compound	symmetry	case	theory	result
monoclinic manganese phosphorus trisulfide	C2/m	+1.6% isotropic strain within the (001) plane	rev-vdW-DF2	distance from P to its farthest first-shell neighbor 2.202 Å; strain component in the direction normal to (001) -0.598 %
orthorhombic TaNb3As2P2	Pmm2	-1.2% isotropic strain within the (001) plane	DFT-r2SCAN	distance from P to its farthest first-shell neighbor 2.550 Å; strain component in the direction normal to (001) 1.135 %
Al3InP4	Amm2	+2.25% uniaxial strain along [100]	DFT-PBE	distance from P to its farthest first-shell neighbor 2.541 Å; ⟨ε_⊥⟩ -0.581 %
InGaPSb	Pmm2	+1% biaxial strain in the (001) plane	DFT-PBEsol	distance from P to its farthest first-shell neighbor 2.578 Å; strain component in the direction normal to (001) -0.992 %